We ran DFT (PBE) on TiSiO4 [I-4m2] (remark: doubtful: it includes the strain energy of another functional's geometry) and found that its formation energy referenced to the I41/amd phases of TiO2 and SiO2 is 37.21 meV atom⁻¹.

We ran DFT (PBEsol) on Ti3SiO8 [#21] and found that its formation energy referenced to the I41/amd phases of TiO2 and SiO2 is 24.29 meV atom⁻¹.